Task: estimate the r²SCAN result for CaAgTl (No. 187).
Answer: field gradient Vzz (Tl) 41.2 ×10²¹ V/m² and field gradient's asymmetry (Tl) 0.00

Q: What does r²SCAN give for TiNbSn (No. 194)?
A: The mean interband ε2 from 800 to 2500 nm is 34.

Task: estimate the r2SCAN+rVV10 result for CsKAuSb (No. 11).
Answer: hole mass (along b) 1.3 m_e, hole mass (at 18° from a) 1.5 m_e and hole mass (at 18° from the normal to the ab plane) 2.9 m_e

Q: What does r²SCAN give for La₇Pt₂Au₂ (No. 44)?
A: The electrons per atom (filled shells, Au 5d) is 9.5 and the band centre from the Fermi level (filled shells, Au 5d) is -5.05 eV.

Task: estimate the r2SCAN+rVV10 result for In2UBr4F2 (C2/m).
Answer: energy above hull 85 meV/atom, cohesive energy 3.95 eV/atom, density 5.37 g/cm³ and formation energy with spin-orbit coupling -1.840 eV/atom

Task: estimate the r2SCAN+rVV10 result for BiInTe₃ (No. 11).
Answer: mean Bader charge (Bi) 0.82 e, mean Bader charge (In) 0.81 e and mean Bader charge (Te) -0.54 e

Task: estimate the r²SCAN result for CoPt2 (P-3m1).
Answer: reflectance (450 nm) 64 %, reflectance (550 nm) 71 %, reflectance (633 nm) 70 % and reflectance (650 nm) 70 %

Q: What does r2SCAN+rVV10 give for Cs₃Cd(NO₃)I₄ (No. 62)?
A: The mean Bader basin volume (Cs) is 38.7 Å³, the mean Bader basin volume (Cd) is 21.7 Å³, the mean Bader basin volume (N) is 6.1 Å³, the mean Bader basin volume (I) is 54.4 Å³ and the mean Bader basin volume (O) is 17.4 Å³.